Calculated properties

- TiGeO4 in I-4m2, +2.4% biaxial strain in the (001) plane: PET-OMAD-S+D3(BJ) (machine-learned potential) E(ε) − E(0) 10.77 meV atom⁻¹, mean in-plane normal stress in the tension-positive convention 6.468 GPa
- Al5PSb4 in I-4, -1.2% biaxial strain in the (001) plane: PET-OMAD-S (machine-learned potential) E(ε) − E(0) 2.085 meV atom⁻¹, mean in-plane normal stress in the tension-positive convention -1.027 GPa
- InGaB2N4 in Amm2, +2.4% uniaxial strain along [010]: LDA E(ε) − E(0) 5.134 meV atom⁻¹, longitudinal stress in uniaxial tension (+) or compression (−) 7.904 GPa
- In3BN3P in P3m1, +1% biaxial strain in the (11-20) plane: MACE-MPA-0 (machine-learned potential) E(ε) − E(0) 1.657 meV atom⁻¹, mean in-plane normal stress in the tension-positive convention 1.705 GPa